C face of 3C-SiC(111) with 2/3 ML of H and 1/3 ML of Br by VASP (PBE) -> energy of grafting 0.252 eV per site, ionisation potential 5.35 eV, surface electron affinity 4.00 eV